When Ca on Ga's site next to a vacancy of O in β-Ga2O3 (space group C2/m) (charge +1, on the Ga site with 4 O at 1.84 to 1.87 Å, the O site with 3 Ga at 1.84 to 1.94 Å and the Ga site with 6 O at 1.94 to 2.07 Å, atom: Ca with 5 O at 2.15 to 2.40 Å, part of the defect) is calculated with HSE06 ΔSCF on r2SCAN geometries (remark: such values missed their lab check, which had only other elements), the Ca 2p XPS chemical shift vs. Ca on the Ga site (q = -1) is 1.87 eV.